Task: estimate the DFT (PBEsol) result for wurtzite Al0.83Sc0.17N alloyed with Gd at 8.33% of the cation sites (unstressed single-domain crystal, disorder represented by a single Al36Sc8Gd4N48 quasirandom cell) (remark: not checked against measurements).
Answer: piezoelectric stress coefficient e33 2.20 C/m², piezoelectric stress coefficient e31 -0.73 C/m², piezoelectric stress coefficient e15 -0.33 C/m² and clamped-film piezoelectric coefficient e31,f -1.91 C/m²